Computed values

Q: What does DFT (PBE) give for Pb2ZrTiO6 (P4/mmm)?
A: The volume is 13.6 Å³/atom.

Task: estimate the DFT (LDA) result for Li2AgBi (Fm-3m).
Answer: density of states within about 0.2 eV of the Fermi level 0.301 states/eV per atom and mean Fermi velocity 7.607 10⁵ m/s

Task: estimate the SCAN result for Ti3Ta2NbC6 (P3m1).
Answer: density of states within about 0.4 eV of the Fermi level 0.271 states/eV per atom

Q: What does GFN1-xTB (tight binding) give for InGaN2 (P3m1) (P3m1 site ordering, fraction of unlike pairs = 38%)?
A: The energy relative to the P3m1 order with 25% unlike pairs is -2.305 meV/atom.

Q: What does r2SCAN+rVV10 give for TiMoCo2Si2 (Pmn21)?
A: The calculated band gap is 0.00 eV.

Q: What does LAK give for α-Cs3Sb2Cl9 (P321) (at 4 GPa)?
A: The electron effective mass is 0.42 m_e.

Task: estimate the MACE-MPA-0 (machine-learned potential) result for TaNbV3Mn (R3m).
Answer: bulk modulus 217 GPa

Q: What does DFT (PBEsol) give for MgSiO3 (R32)?
A: The density is 3.824 g/cm³, the mean distance to the nearest neighbour is 1.843 Å, the lattice constant a is 4.858 Å, the lattice constant c is 12.80 Å and the mean distance from the Si site to its 6 nearest neighbours is 1.821 Å.
In experiments on MgSiO3 (orthopyroxene, Pbca), the density is 3.198 g/cm³.

Task: estimate the MACE-MPA-0 (machine-learned potential) result for Mo6SiAs (Pm-3).
Answer: volume 15.1 Å³/atom

Task: estimate the revTPSS result for Mo4SSe7 (P3m1) (ε_biax = +1% in the (0001) plane).
Answer: calculated smallest direct gap 0.928 eV

Q: What does DFT (LDA) give for NaCl-type SnS?
A: The energy relative to the Cmcm structure is 9.44 meV/atom.

Task: estimate the hybrid DFT (HSE06) result for Sn4S7Te (R3m) (ε_biax = +1% in the (0001) plane).
Answer: calculated band gap 0.97 eV